Computed values

| compound | symmetry | case | functional | result |
|---|---|---|---|---|
| ordered Hf0.5Zr0.5SiO4 | I-4m2 | (110) in-plane biaxial strain of +1%, no out-of-plane cell relaxation | PET-OMat-S (machine-learned potential) | energy relative to the unstrained cell 3.427 meV/atom; mean in-plane stress, positive in tension 4.859 GPa |
| CuIn4AuSn4 | C2 | -0.75% biaxial strain in the (001) plane | PET-OMat-S (machine-learned potential) | energy relative to the unstrained cell 0.662 meV/atom; mean in-plane stress, positive in tension -0.561 GPa |
| LiAgS2 | Pnnm | +1.5% [001] uniaxial strain, lateral dimensions fixed | GGA-PBEsol | energy relative to the unstrained cell 1.022 meV/atom; uniaxial stress, positive in tension 1.433 GPa |
| Pb3GeSn2 | Imm2 | (010)-plane biaxial strain: +4.5% | MACE-MPA-0 (machine-learned potential) | energy relative to the unstrained cell 16.66 meV/atom; mean in-plane stress, positive in tension 1.604 GPa |